## CH2N(CH2)CH2* dissociating to CH2NCH2* + CH2* on Al/Cu-terminated η2 CuAl(001) in the b < c < a axis convention
rev-vdW-DF2 results
remark: a much lower path may exist
breaking N-C bond distance at the TS: 2.15 Å
absolute value of the transition-state imaginary frequency, frozen slab: 275 cm^-1
q_Bader(ads) at the TS: -2.01 e
zero-point energy correction to the forward activation energy: -0.13 eV